{"compound": "zircon (ZrSiO4)", "system": "Re_{Si} defect", "method": "DFT-r2SCAN", "remark": "this charge state isn't settled", "Bader charge of the Re atom (defect charge -1) [e]": 1.70}